derived from the RPA on formation and cohesion (on PBEsol's orbitals) predicts that orthorhombic Ru$_2$P (space group Pnma, No. 62) has a random-phase approximation (RPA) formation energy E$_f$ normalized per P atom of -1.13 eV.